Task: estimate the DFT (r2SCAN) result for SrMgTiO4 (space group P2/c).
Answer: magnetization M 0.00 Bohr magnetons per atom

Q: What does r2SCAN+rVV10 give for BaTe2O6 (space group #63)?
A: The cell volume per atom is 14.5 Å³/atom.